Simulation summary

| Crystal | Symmetry | Case | Theory | γ_surf [J/m^2] |
|---|---|---|---|---|
| Fe4Rh5Cu | P4/mmm | (101)-oriented surface, film 8.8 angstroms in thickness | DFT (r2SCAN) | 2.48 |